## ordered In0.25Ga0.75Se in Cm, two-dimensional crystal, 2-layer
rVV10 results
remark: doubtful
electron affinity χ: 4.79 eV

## Ca4BiTe2Br in I4/mmm, As substituting for Bi, 1 in 5
LDA results
computed width of the largest electronic gap close to E_F: 1.276 eV
computed HOMO-LUMO gap: 1.276 eV